First-principles data

SnSeTe in C2/m, -1% biaxial strain in the (100) plane / hybrid DFT (HSE06) / calculated band gap 0.00 eV
CoRh₂W in #63 / AM05 / density of states within about 0.2 eV of the Fermi energy 0.873 states/eV per atom
Y3Tl in Pm-3m / DFT (r2SCAN) / volume per atom 28.7 Å^3/atom
Co₃Cu₃Sn₂ in #6 / MACE-MPA-0 (machine-learned potential) (remark: doubtful: it relaxed to a cell whose proportions differ from the given one's by over 8%) / single-crystal elastic constant C44 95.21 GPa / Hill-averaged Poisson ratio 0.379 / speed of sound (longitudinal, polycrystalline) 4.645 km/s / polycrystalline transverse sound velocity 2.053 km/s / θ_D^el 290.7 K